First-principles data

r2SCAN run on Ta4N3 (space group I4/mmm, tetragonal), Mo_i diffusion, vacancy-ordered rock-salt structure finished: QTAIM (Bader) net atomic charge of Mo at the saddle point = 0.03 e, magnetic moment of Mo at the transition state = 0 μ_B, relaxation volume ΔV_rel at the transition state = 25.5 Å³, shortest Mo-N interatomic distance at the saddle point = 2.08 Å, shortest Mo-Ta interatomic distance at the saddle point = 2.26 Å
r2SCAN run on ZrC (space group Fm-3m), Mo on Zr's site finished: QTAIM atomic charge q(Mo) = 1.57 e, Mo magnetic moment = 0 μ_B, relaxation volume = -7.1 Å³, d_min(Mo-C) = 2.26 Å